- atomic H adsorbed on Mo(321) precovered with 2.4 (Cp) per nm², 1.67 nm² cell: r2SCAN+rVV10//rev-vdW-DF2 (remark: the same calculation in rev-vdW-DF2 missed its lab check on clean surfaces; the layer has a lower arrangement that the search missed; the clean surface's cell may differ in width) change in adsorption energy relative to the clean surface (positive = weaker binding) 0.10 eV
- CH3OH coadsorbed with acac on Rh(211) (acac preadsorbed at 1.7 nm⁻²), 1.78 nm² cell, acac: acetylacetonate: rev-vdW-DF2 (remark: this method missed its lab check on clean surfaces; the clean surface's cell may differ in width) change in adsorption energy relative to the clean surface (positive = weaker binding) -0.25 eV
- HCOO adsorbate on Ru(10-15) predosed with 0.6 p-cymene per square nanometre, 1.69 nm² cell, cymene: p-cymene: r2SCAN+rVV10//rev-vdW-DF2 (remark: the same calculation in rev-vdW-DF2 missed its lab check on clean surfaces; the search may have missed a lower arrangement of the layer; the clean surface's cell may differ in width) change in adsorption energy relative to the clean surface (positive = weaker binding) 0.09 eV
- H2O on CH2CHCH2-precovered Ir(111) (2.9 CH2CHCH2/nm²), 1.03 nm² surface supercell: optB88-vdW//rev-vdW-DF2 (remark: the same calculation in rev-vdW-DF2 missed its lab check on clean surfaces; it binds differently on the clean surface) change in adsorption energy relative to the clean surface (positive = weaker binding) 0.14 eV